- W3HfB4 (space group No. 25): r²SCAN phonon-limited resistivity at 300 K 21.7 μΩ cm
- Bi2CaO6 (space group No. 162): HSE theoretical smallest direct gap 3.020 eV
- AlZr2C (space group No. 166): r²SCAN phonon-limited resistivity at 300 K 24.1 μΩ cm
- aluminum orthoarsenate (space group No. 109): r²SCAN density 5.124 g/cm³, mean distance to the nearest neighbour 1.818 Å, lattice constant a 6.162 Å, lattice constant c 5.665 Å, shortest distance from Al to another atom 1.864 Å; vs experimental value: AlAsO4 (P3121): density = 3.25 g/cm³
- CaLuZn (space group I4mm), on the lattice of CaLaZn: rMS-RPBEl density of states within about 0.2 eV of the Fermi level 0.862 states/eV per atom, mean Fermi velocity 3.534 10⁵ m/s
- NaLiAl2Te4 (space group I-4): r2SCAN+D3(BJ) hole mass (harmonic mean over directions) 0.528 m_e
- Y6C3SeS2 (space group No. 12): SevenNet-l3i5 (machine-learned potential) volume 19.4 Å³/atom
- Na3Cl2Br (space group No. 164): GGA-PBEsol volume 23.2 Å³/atom